bare amorphous InGaZnO4, N atom (bonded to 2 C and Si, and to Ga of the surface; one of 2 alike) of intact adsorbed SiH(NMe2)3, coverage 0.86 per nm² by r2SCAN+rVV10 (remark: one small patch, and a learned potential made the glass; at best metastable, as a reacted form is lower; a bond of the surface opens) => minimum bond distance r_min(N–C) 1.47 Å, longest N-C bond distance 1.49 Å, internuclear distance of the nitrogen-silicon bond 1.95 Å, N(adsorbate)-Ga(surface) bond distance 1.97 Å, z − z(top heavy atom of the adsorbate-free surface) -0.1 Å
α-quartz silicon dioxide, V_{O}-V_{O} associate, charge +1, spin 1/2, about C1 symmetry, nucleus: Si with 2 O at 1.64 Å and 1 Si at 2.41 Å, with the most spin by DD-PBE0 on HSE06 geometries (remark: this charge is never the stable one; the isotropic part lacks core polarization) => Si-29 contact hyperfine constant -736 MHz, anisotropic part b of the silicon-29 hyperfine interaction (where A∥ = a + 2b) -66.0 MHz